Simulation summary

Q: What does r2SCAN give for tetragonal GeNi6Si (P4/mmm)?
A: The total magnetic moment per atom is 0.0 μB per atom.

Task: estimate the r2SCAN result for cubic AlBi8Ga7 (F-43m).
Answer: total magnetic moment per atom 0.0 μB per atom

Task: estimate the r2SCAN result for tetragonal HfPt2Zn4 (I4/mmm).
Answer: total magnetic moment per atom 0.0 μB per atom

Task: estimate the r2SCAN result for Cu3Au-type PbPd3.
Answer: total magnetic moment per atom 0.0 μB per atom

Q: What does r2SCAN give for AgPtTe4 (P2/m)?
A: The total magnetic moment per atom is 0.0 μB per atom.

Q: What does r2SCAN+U give for monoclinic CuNi8O16Zn7 (C2/m)?
A: The total magnetic moment per atom is 0.0 μB per atom.

Q: What does r2SCAN give for Y4C5 (P2/m)?
A: The total magnetic moment per atom is 0.0 μB per atom.

Q: What does r2SCAN give for orthorhombic Ba2CaO6Pd3 (Fmmm)?
A: The total magnetic moment per atom is 0.0 μB per atom.

Task: estimate the r2SCAN result for trigonal CaGeN (P-3m1).
Answer: total magnetic moment per atom 0.0 μB per atom

Q: What does HSE06 give for Bi2Si3O9 (P63/m)?
A: The total magnetic moment per atom is 0.0 μB per atom.

Task: estimate the r2SCAN result for cubic AgTe3 (Im-3m).
Answer: total magnetic moment per atom 0.0 μB per atom

Task: estimate the r2SCAN result for hexagonal CoIr3 (P6_3/mmc).
Answer: total magnetic moment per atom 0.9 μB per atom

Q: What does r2SCAN give for monoclinic O7Pa2Pb2 (Cc)?
A: The total magnetic moment per atom is 0.0 μB per atom.

Task: estimate the r2SCAN+rVV10 result for monoclinic Ba4Cu (C2/m) (remark: the magnetic order is undecided).
Answer: total magnetic moment per atom 0.1 μB per atom

Task: estimate the r2SCAN result for Rh3AuZn4 (Pmmm).
Answer: total magnetic moment per atom 0.0 μB per atom

Task: estimate the r2SCAN+rVV10 result for CsPO3 (P21/c).
Answer: total magnetic moment per atom 0.0 μB per atom